formula & space group & system & functional & remark & result & measured \\
\hline
HgBe4Te5 & I-4m2, #119 & temperature: 300 & Boltzmann equation in PET-MAD, on a structure that the potential relaxed and DFT didn't & - & mean lattice thermal conductivity at 300 K by the Boltzmann equation in a learned potential 5.97 W/(m K); lattice thermal conductivity in its best direction at 300 K by the Boltzmann equation in a learned potential 7.71 W/(m K); lattice thermal conductivity in its worst direction at 300 K by the Boltzmann equation in a learned potential 2.50 W/(m K); ratio of the best direction's lattice thermal conductivity to the worst's at 300 K by the Boltzmann equation in a learned potential 3.08; mean lattice thermal conductivity with one isotope of each element at 300 K by the Boltzmann equation in a learned potential 6.38 W/(m K); mean width of the phonons, as a share of their frequency, at 300 K by the Boltzmann equation in a learned potential 1.09 % & - \\
SrNd2Te4 & P2/m, #10 & - & r2SCAN+rVV10 & 4f moments left out & magnetic moment 0.00 μB/atom & - \\
VFe3 & Fm-3m & - & revTPSS & - & density 8.09 g/cm³; states at Fermi level 0.48 per eV per atom & - \\
Ti3Co2Cu2Sb4 & R3m, #160 & - & r2SCAN meta-GGA & - & volume 18.7 Å³/atom & - \\
CdZnSiTe4 & I-4 & - & r2SCANh & - & volume 31.5 Å³/atom & - \\
BaCu2O4 & Cmmm, #65 & - & r2SCAN+rVV10 & - & theoretical band gap 0.98 eV & - \\
La2Nb12W3O37 & C2/m & wavelength: 633, thickness: 10 & DFT (PBEsol) & - & contrast of the reflectance between polarisations at 633 nm 34 points; mean absorption of a small sphere in water from 400 to 700 nm 15.6 μm² per μm³; mean absorption of a small sphere in water from 700 to 1350 nm 23.6 μm² per μm³; mean ε2 of the transitions between bands from 800 to 2500 nm 16.0 & - \\
Cs2CuVTe3S & Pbcm, #57 & - & r2SCAN meta-GGA & - & density 4.50 g/cm³; cohesive energy 3.34 eV/atom & - \\
zirconium monosilicide & I41/amd, #141 & - & r2SCAN meta-GGA & - & phonon-limited resistivity at 300 K along the best direction 15.98 μΩ cm; ratio of the highest to the lowest resistivity by direction 1.21; phonon-limited resistivity at 77 K by Ziman's formula in r2SCAN 1.63 μΩ cm; rise of the phonon-limited resistivity with temperature at 300 K in r2SCAN 0.405 % per K; Drude lifetime of the electrons at 300 K in r2SCAN 25.4 fs; plasma energy in r2SCAN 3.37 eV & - \\
InWN2 & P-6m2, #187 & - & r2SCAN meta-GGA & - & least plasma energy over polarisations 4.40 eV; ratio of the second-greatest to the greatest of the three principal plasma energies 0.85; share of sunlight that a flat surface absorbs 52 %; transmittance of daylight through a film 10 nm thick 43 %; plasmonic quality −ε1/ε2 at 633 nm 0.00; reflectance at 633 nm 24 % & - \\
Na5Ba2Te2 & P4/nmm, #129 & wavelength: 800, thickness: 10 & r2SCAN, from the optical spectrum & - & plasma energy of the free electrons 2.84 eV & - \\
Ag2In2Te3S & C2, #5 & - & an independent-particle absorption spectrum (r2SCAN+rVV10, shifted to HSE06's gap) & - & theoretical height of the onset of absorption above the band gap 0.12 eV; birefringence at 589 nm 0.060; refractive index at 589 nm 3.34 & - \\
MnCo7 & Im-3m & (110) surface & r2SCAN meta-GGA & - & surface energy 2.42 J/m2 & - \\
CsZn2P2 (211) surface & I4/mmm, #139 & - & r2SCAN meta-GGA & - & surface energy 0.35 J/m2 & - \\
Co2MnGe & Fm-3m, #225 & - & r2SCAN meta-GGA & - & density 8.87 g/cm³; energy above competing phases -44 meV/atom; cohesive energy 4.41 eV/atom; states at Fermi level 0.31 per eV per atom & - \\
Sr3RuO5 & P4/mmm, #123 & double counting: following, bands: r2scan, kelvin: 600, wavelength: 633 & r2SCAN+DMFT at 600 K with no U on the anions, paramagnetic, from the conductivity under 0.5 eV & - & plasma energy of the conductivity under 0.5 eV by DMFT 2.56 eV & - \\
BaSr2BiF4 (100) surface & P4mm, #99 & - & r2SCAN meta-GGA & - & surface energy 0.63 J/m2 & - \\
BAsO3 & Pna21, #33 & - & r2SCAN, of the electrons alone, at long wavelengths & - & birefringence 0.112; refractive index 1.584 & - \\
CsCuO & Cmcm, #63 & temperature: 600, bands: hse06, carriers: holes, doping: 19 & strained cells' stresses (r2SCAN+U) & - & longitudinal modulus, as AMSET was given it 33 GPa & - \\
AlGe2 & Pmma, #51 & - & r2SCAN meta-GGA & - & bulk modulus 74 GPa & - \\
NdCrOSeS (20-1) surface & C2/m, #12 & - & r2SCAN meta-GGA & - & surface energy 1.15 J/m2 & - \\
Ag2Sn2Te3 & R-3m, #166 & - & HSE06+D3 & - & theoretical least direct gap 0.71 eV; density 7.28 g/cm³; energy above competing phases 25 meV/atom & - \\
MgNiO2 & R-3m, #166 & - & r2SCAN+U, at 300 K with vibrations & - & volume at 300 K with vibrations by r2SCAN+U 9.35 Å³ per atom & - \\
cuprous sulfide & P43212, #96 & temperature: 300 & Boltzmann equation in PET-MAD, on a structure that the potential relaxed and DFT didn't & - & share of the lattice thermal conductivity that is tunnelling between modes at 300 K by the Boltzmann equation in a learned potential 20.17 %; share of the heat-carrying phonons' scattering that is by four-phonon collisions at 300 K by the Boltzmann equation in a learned potential 15.0 %; free path beyond which half of the heat is carried at 300 K by the Boltzmann equation in a learned potential 10.0 nm; lattice thermal conductivity along a at 300 K by the Boltzmann equation in a learned potential 1.21 W/(m K); lattice thermal conductivity along b at 300 K by the Boltzmann equation in a learned potential 1.21 W/(m K); lattice thermal conductivity along c at 300 K by the Boltzmann equation in a learned potential 0.89 W/(m K) & Cu2S (phase not stated): thermal conductivity = 0.00418 W/(cm K) (293.2 K), thermal conductivity = 0.00418 W/(cm K) (293.2 K, electrical conductivity 370 S/cm) \\
Al32O47 & P1, #1 & - & r2SCAN meta-GGA & - & bulk modulus 250 GPa & - \\
Lu3SbTe2 & P-3m1, #164 & start: r²SCAN & G₀W₀@r2SCAN & - & lifetime of electrons at 2 eV by G0W0 4.8 fs; inelastic mean free path of electrons at 2 eV by G0W0 1.7 nm; lifetime of holes at 2 eV by G0W0 14.8 fs; inelastic mean free path of holes at 2 eV by G0W0 4.8 nm; inelastic mean free path of electrons at 5 eV by G0W0 0.5 nm & - \\
CsFeO4 & Pnma, #62 & - & r2SCAN+U & - & shear modulus 6 GPa; Young's modulus 17 GPa & - \\
Mg4HfW2O12 & R-3 & - & r2SCAN, of the electrons alone, at long wavelengths & - & birefringence 0.027; refractive index 2.114 & - \\
Bi3SbAs2 & Cm, #8 & element: Bi & r2SCAN, with a core hole & - & mean Bi 4f7/2 binding energy with a core hole 157.13 eV; range of the Bi 4f7/2 binding energies over the sites 0.39 eV & - \\
chalcopyrite MgSnAs2 & - & donors: 5, acceptors: 5, bias: 0.3 & HSE06 with spin-orbit coupling & - & theoretical excess of its least direct gap over that gap 0.00 eV; density-of-states mass of the n side's electrons 0.13 mₑ & - \\
SrZn(CN2)2 & Ccce, #68 & - & r2SCANh & - & electronic permittivity 3.61; lowest optical vibration at Γ 75 cm⁻¹; highest vibration at Γ, with the longitudinal shift 2261 cm⁻¹ & - \\
Rb2BaCu & P-3m1, #164 & - & r2SCAN meta-GGA & - & shear modulus 2 GPa; Young's modulus 6 GPa & - \\